Calculated properties

| formula | symmetry | system | theory | remark | result |
|---|---|---|---|---|---|
| a-In-Zn-O (cation ratio In:Zn = 1:3) | - | Zn atom (bonded to 4 O; 3.94 Å from the defect) at two interstitial H from a split H2 (charge 0; as one H on metal and a hydroxyl; the metals nearest to either H are Zn at 1.6 Å, Zn at 1.7 Å, Zn at 2.5 Å, Zn at 2.5 Å and In at 2.7 Å) | r2SCAN | such values missed their lab check; a learned potential made the glass; includes a lasting rearrangement of the glass | ⁶⁷Zn NMR quadrupolar coupling parameter C_Q -19.0 MHz; quadrupolar asymmetry 0.71 |
| theta-Al2O3 | C2/m | vacancy–vacancy defect pair (Vac(O)–Vac(O)), charge +1, spin 1/2, on the O site with 3 Al at a mean 1.83 Å and the O site with 3 Al at a mean 1.79 Å, about C1 symmetry, nucleus: Al with 5 O at 1.84 to 1.96 Å, 3.48 Å from the atom with the most spin | HSE06 | this charge is never the stable one | ²⁷Al nuclear quadrupole coupling constant (NQCC) 8.53 MHz; η_EFG 0.23; net unpaired spin inside the atomic Voronoi polyhedron 0.139 electrons; s contribution to the site's PAW-sphere spin magnetisation 0.007 electrons; site-projected net spin of p character (PAW sphere) 0.015 electrons; Nd↑ − Nd↓ in the atom's PAW sphere 0.007 electrons |
| amorphous In-Zn oxide (In:Zn = 5:1) | - | O atom (bonded to 3 In and 1 Zn; to 3 In without the defect; 3.18 Å from the defect) at interstitial H (charge -1; as H on metal; nearest metals In at 1.9 Å, In at 2.0 Å, Zn at 2.7 Å, In at 3.2 Å and In at 3.4 Å) | r2SCAN | not checked against measurements; a learned potential made the glass; usually not the lowest form at this charge; without the cell's charged background, about 0.2 eV higher per unit of positive charge; with the core hole its sign may differ | O 1s binding energy shift in the initial-state approximation, relative to the O mean in the pristine film 0.41 eV; O 1s binding energy shift in the initial-state approximation, relative to the same atom without the defect 0.62 eV |
| (La, V):ZrO2, antipolar orthorhombic Pbca, La/(all cations) = 6.25%, V/(all cations) = 6.25% | - | zero stress, one Zr28La2V2O64 special quasirandom structure (SQS) | r²SCAN+rVV10 | not checked against measurements | E − E_mono 26.8 meV per formula unit |
| polar Pca2₁ phase of ZrO2 with 3.12 cat.% Ge and 3.12 cat.% Ce | - | zero stress, one Zr30GeCeO64 special quasirandom structure (SQS) | LDA | not checked against measurements | Hill bulk modulus, BH 218 GPa; polycrystalline shear modulus in the Hill approximation 103 GPa |
| R3m-structured InGaZnO4 with 4.9×10²⁰ Ge atoms per cubic centimeter in place of 4% of its In atoms | - | host crystal with unmixed Ga and Zn layers at its undoped r2SCAN lattice constants, regularly spaced neutral dopants, without spin-orbit effects | r2SCAN | the same calculation in HSE06 missed its lab check | c-axis optical effective mass of the undoped host at the same electron density in the rigid-band approximation 0.355 m₀; free-carrier optical mass for light polarized perpendicular to c (rigid-band host, equal electron concentration) 0.354 m₀ |
| cubic TaC | Fm-3m | free-standing (100) nanofilm (thickness 1.12 nm), 5-layer slab | RPBE on rescaled r²SCAN geometries | not checked against measurements | energy per atom relative to the bulk crystal at 0 K 0.172 eV atom⁻¹; effective surface energy γ_eff at 0 K (excess energy per nominal area) 1.36 J m-2 |
| gaseous SiCl4(NHMe2) | - | name: tetrachloro(dimethylamine)silicon | G0W0@ωB97X-D3(BJ)//ωB97X-D3(BJ) | - | electron binding energy of occupied level 13, numbered downward from the highest with degenerate levels taken together 16.7 eV; electron binding energy of occupied level 14, numbered downward from the highest with degenerate levels taken together 17.9 eV; electron binding energy of occupied level 15, numbered downward from the highest with degenerate levels taken together 18.4 eV |
| Cl_O in amorphous In-Ga-Zn-O (In:Ga:Zn = 2:1:1) | - | - | HISS | a learned potential made the glass; not checked against measurements; the sites that gave a value needn't be typical | standard deviation over sites of the Fermi level, counted upwards from the conduction band minimum, at which the ion takes two electrons and parts into a neutral O vacancy and a distant ion (charge +1) 0.22 eV |
| cubic Cu | Fm-3m | atomic Si_ads on the (100) face, (9 -1 1) vicinal slab, no reconstruction, steps ∥ [011], terraces 11.4 Å across, 1 Si/7.6 Å of step, mid-terrace adsorption with 4-fold bonding to terrace Cu | PBEsol | converged only to about 0.04 eV | WF shift vs. the pristine surface 0.11 eV |
| aqueous conversion of [Ce(C2H6O2)(H2O)6]³⁺ (distorted square antiprismatic, doublet, ligand bound by 2 alcohol OH, protonated at coordinated alcohol O ×2) to [Ce(C2H6O2)(H2O)8]³⁺ (tricapped trigonal prismatic, doublet, ligand bound by 1 alcohol OH, protonated at alcohol O and coordinated alcohol O) | - | balanced by liquid water; ligand, in any protonation state: ethylene glycol | LC-ωPBE-D3(BJ)/SMD//B3LYP-D4 with no outer waters | not checked against measurements | change in standard Gibbs free energy at 25 °C 13.9 kJ/mol |
| (100)-oriented anatase TiO2/SnO2 superlattice | - | alternating layers 3 and 1 cation planes thick, mechanically free | LDA | not checked against measurements | energy relative to 0.75 anatase TiO2 + 0.25 rutile SnO2 137.6 meV per formula unit |